Se2 Zr1 (space group No. 14) | GGA-PBEsol | energy relative to the P42/nmc phase: -175.8 meV per atom
S2 Zr1 (space group No. 14) | PBE+D3(BJ) | energy relative to the P42/nmc phase: -166.9 meV per atom